We ran rev-vdW-DF2 on a sheet of Fe2AsI (space group P4mm) (3 layers thick) (remark: doubtful) and found that its workfunction is 5.33 eV.
We ran DFT-PBEsol on a sheet of SnPtS2Te2 and found that its workfunction is 4.53 eV.
When a sheet of MnFeP2S6 (space group C2) (2 layers) is calculated with rev-vdW-DF2, the workfunction is 5.32 eV.
When a (0 1 0)-oriented TaMo surface (space group Cmmm) (14.0 Å thick) is calculated with DFT (LDA), the workfunction is 4.48 eV.
When the (0001) surface of Nb3Te4 (space group P63/m) (9.1 Å film) is calculated with DFT-r2SCAN, the workfunction is 4.49 eV.
We ran RPBE on a (0 0 1)-oriented FeB-type TiSi surface (5.0 Å thick) and found that its workfunction is 4.20 eV.
We ran DFT-PBE on a (0001)-oriented epsilon-Fe3Ge surface (8.3 Å thick) and found that its workfunction is 4.41 eV.
We ran DFT-PBEsol on the (10-10) surface of ScHfSi (space group P63/mmc) (12.1 Å film) and found that its workfunction is 3.43 eV.